{"formula": "lead zinc tin sulfide Pb2ZnSn2S5", "sg": "R-3m", "xc": "r²SCAN", "near-Fermi-level density of states (DOS, window half-width ≈ 0.2 eV) [states/eV per atom]": 0.023}
{"formula": "zirconium monosulfide", "sg": "P4/nmm", "case": "biaxial ε∥ = +1.6%, (110) plane", "xc": "TM", "near-Fermi-level density of states (DOS, window half-width ≈ 0.2 eV) [states/eV per atom]": 0.696, "total energy per atom referenced to zero strain [meV atom⁻¹]": 8.639, "average in-plane normal stress (+ tensile, − compressive) [GPa]": 4.584}